{"formula": "α-cristobalite SiO2(101) with 4.9 single silanols per nm²", "case": "surface O atom (bonded to 2 Si; 2.9 Å below the surface's top heavy atom; one of 8 alike)", "xc": "PBEsol ΔSCF on r2SCAN+rVV10 geometries", "remark": "its lab check passed, but had no case like this", "O 1s binding energy (referenced to the vacuum level, calibrated to one measured line) [eV]": 537.95}